[DFT-HSE06] As1 Fe4 P3 Te4 (P1): highest zone-center phonon frequency of the computed cell = 432.0 cm^-1, E_mix (ref. FePTe and FeAsTe, both P21/c) = 6.255 meV per atom
[HSE12s] Hf2CSn MAX phase (P63/mmc): volume per atom = 17.3 Å^3/atom